We ran vdW-DF-cx on a (10-11) film of CoPt4 (thickness ≈ 7 Å, indexed as {733} in the underlying cubic cell, Ni substituted for the outermost Pt) and found that its electron work function is 5.1 eV.